First-principles data

When CaMg2TeO6 (R3) is calculated with r2SCAN meta-GGA, the electron mass (in the ab plane) is 0.51 m_e and the electron mass (along c) is 0.58 m_e. When U2(PO4)3 (Cc) is calculated with r2SCAN+U, the electron mass (normal to the bc plane) is 3.9 m_e, the electron mass (along c) is 4.2 m_e and the electron mass (along b) is 4.3 m_e. When TlTa(PO4)2 (P-3m1) is calculated with r2SCAN meta-GGA, the electron mass (in the ab plane) is 0.76 m_e. We ran r2SCAN+rVV10 on C5H6N6S4 (P-1) and found that its electron mass (at 9° from b) is 2.3 m_e, its electron mass (at 26° from the normal to the bc plane) is 7.5 m_e and its electron mass (at 3° from [10−1]) is 16 m_e. We ran r2SCAN+rVV10 on Rb2LiDyCl6 (P21/c) and found that its electron mass (at 3° from the normal to the ab plane) is 1.5 m_e, its electron mass (along b) is 2.2 m_e and its electron mass (at 3° from a) is 2.5 m_e. When Li3Fe2HP4O14 (P-1) is calculated with r2SCAN+U, the electron mass (at 12° from b) is 19 m_e and the electron mass (at 16° from the normal to the bc plane) is 30 m_e. We ran r2SCAN+rVV10 on Na3USn2Te6 (C2/m) and found that its electron mass (along a) is 2.8 m_e, its electron mass (along b) is 2.9 m_e and its electron mass (normal to the ab plane) is 39 m_e. We ran r2SCAN meta-GGA on CaV2O6 (C222) and found that its electron mass (along b) is 2.7 m_e, its electron mass (along a) is 5.7 m_e and its electron mass (along c) is 6.1 m_e. We ran r2SCAN+U+rVV10 on VHBr4 (C2/c) and found that its electron mass (at 21° from [10−1]) is 3.9 m_e and its electron mass (at 16° from [101]) is 32 m_e. We ran r2SCAN meta-GGA on Na2TlHgF8 (P-1) and found that its electron mass (at 3° from a) is 33 m_e. When MgSc2F8 (C2/m) is calculated with r2SCAN meta-GGA, the electron mass (at 4° from c) is 5.2 m_e, the electron mass (along b) is 8.1 m_e and the electron mass (at 4° from the normal to the bc plane) is 11 m_e. We ran r2SCAN+rVV10 on C12H16CdK2N12O16 (C2/m) and found that its electron mass (at 22° from the normal to the ab plane) is 1.3 m_e, its electron mass (at 9° from [10−1]) is 9.6 m_e and its electron mass (along b) is 44 m_e. We ran r2SCAN+U on W3O8 (P2/c) and found that its electron mass (at 24° from the normal to the bc plane) is 5.6 m_e, its electron mass (along b) is 7.7 m_e and its electron mass (at 5° from [10−1]) is 18 m_e. We ran r2SCAN+rVV10 on Na2Ag2TiS4 (I-42m) and found that its electron mass (in the ab plane) is 3.5 m_e and its electron mass (along c) is 8.6 m_e. When SiO2 (Cmcm) is calculated with r2SCAN meta-GGA, the electron mass (along c) is 0.60 m_e, the electron mass (along a) is 0.62 m_e and the electron mass (along b) is 0.64 m_e. Experimentally, SiO2 (amorphous) has an electron mass of 0.5 m_e (film, tunnelling effective mass, thermally grown thin oxide, Fowler-Nordheim tunnelling). We ran r2SCAN meta-GGA on Rb2TlSbO4 (I-4) and found that its electron mass (in the ab plane) is 6.7 m_e and its electron mass (along c) is 0.97 m_e. When C2H13B11KNO (C2/m) is calculated with r2SCAN+rVV10, the electron mass (along b) is 3.7 m_e, the electron mass (at 8° from a) is 4.5 m_e and the electron mass (at 8° from the normal to the ab plane) is 16 m_e. We ran r2SCAN meta-GGA on Li2NpO4 (Imma) and found that its electron mass (along b) is 2.0 m_e and its electron mass (along a) is 25 m_e. When monoclinic neodymium aluminium borate (C2/c) is calculated with r2SCAN meta-GGA, the electron mass (at 3° from c) is 0.95 m_e, the electron mass (along b) is 3.0 m_e and the electron mass (at 3° from the normal to the bc plane) is 7.7 m_e. When brüggenite (Ca(IO3)2·H2O) is calculated with r2SCAN meta-GGA, the electron mass (at 9° from c) is 2.6 m_e, the electron mass (along b) is 4.0 m_e and the electron mass (at 9° from the normal to the bc plane) is 9.7 m_e. When C12H8Br2CoN4 (P-1) is calculated with r2SCAN+rVV10, the electron mass (along a) is 27 m_e. We ran r2SCAN+rVV10 on C8H6CuN8 (C2/c) and found that its electron mass (along b) is 29 m_e. We ran r2SCAN+U on LiMn(PO4)F (P-1) and found that its electron mass (at 21° from [01−1]) is 1.4 m_e and its electron mass (at 8° from [1−1−1]) is 6.7 m_e. We ran r2SCAN+rVV10 on KSnH (P21/m) and found that its electron mass (along b) is 0.077 m_e, its electron mass (at 13° from the normal to the ab plane) is 0.23 m_e and its electron mass (at 13° from a) is 3.0 m_e. When Li4Br3F (Pmn21) is calculated with r2SCAN meta-GGA, the electron mass (along c) is 0.46 m_e, the electron mass (along b) is 0.48 m_e and the electron mass (along a) is 0.51 m_e. When AgS2IO8 (C2/m) is calculated with r2SCAN+rVV10, the electron mass (along b) is 0.42 m_e, the electron mass (normal to the ab plane) is 1.8 m_e and the electron mass (along a) is 30 m_e. When Rb2NbO3F (I4mm) is calculated with r2SCAN meta-GGA, the electron mass (in the ab plane) is 0.32 m_e. When Ca4CdO5 (C2/m) is calculated with r2SCAN meta-GGA, the electron mass (at 15° from c) is 0.50 m_e and the electron mass (across that direction) is 0.45 m_e. We ran r2SCAN+rVV10 on Cs2NaGaCl6 (P-3m1) and found that its electron mass (in the ab plane) is 0.62 m_e and its electron mass (along c) is 1.9 m_e. When La2MgTiO6 (lanthanum magnesium titanate) (C2/m) is calculated with r2SCAN meta-GGA, the electron mass (along b) is 1.5 m_e, the electron mass (at 14° from c) is 2.3 m_e and the electron mass (at 14° from the normal to the bc plane) is 7.8 m_e. When Eu2Mn(BO3)2 (C2/m) is calculated with r2SCAN+U, the electron mass (normal to the ab plane) is 0.64 m_e, the electron mass (along a) is 0.91 m_e and the electron mass (along b) is 1.0 m_e. We ran r2SCAN meta-GGA on Cs2NaGa3F12 (R-3m) and found that its electron mass (in the ab plane) is 0.52 m_e and its electron mass (along c) is 0.59 m_e.